Simulation summary

| Compound | Case | Method | Remark | Change in molybdenum 3d binding energy from its perfect-crystal value [eV] | Initial-state contribution to the Mo 3d core-level shift relative to the perfect crystal [eV] | Final-state contribution to the Mo 3d core-level shift relative to the perfect crystal [eV] |
|---|---|---|---|---|---|---|
| 2H-molybdenum disulphide | P_S–V_S center, 2H polytype, at the measured lattice, charge -1, atom: Mo with 4 S at 2.37 to 2.39 Å and 1 P at 2.40 Å, 2.4 Å from the defect | r²SCAN ΔSCF | such values missed their lab check, which had only other elements | -0.79 | -0.73 | -0.06 |